Simulation summary

regular C-C bond with added H near the interface of SiO2 on the polar faces of 4H-SiC (model 4), 1.1 Å inside 4H-SiC from interface 1, SiO2/4H-SiC on the (0001) Si face | HSE06 (remark: one site in one model; the passivant doesn't stay bonded at the defect; the defect moves or rebonds away from this site; this method missed its lab check) | isotropic C-13 hyperfine coupling of the atom with the most spin (charge state 0): 98.1 MHz